First-principles data

Formula  Symmetry  Theory  Result
Zr5ScCs2N8  P-3m1, No. 164  r2SCAN+rVV10  computed E_gap 0.00 eV
HfAlTe2  P-3m1, No. 164  r2SCAN  net spin moment 0.00 μB per atom